Calculations on interstitial hydrogen near the interface between amorphous ZrO2 and the underlying amorphous Al2O3 (host a-Al2O3, depth from interface 1: 2.7 Å, bonded neighbors: 1 O at q = +1, 1 Al at q = -1) with HISS (remark: one site in one model; a metastable level in HSE06; the same calculation in HSE06 missed its lab check) yield a transition level above valence band of amorphous ZrO2 (0/-1) of 2.93 eV.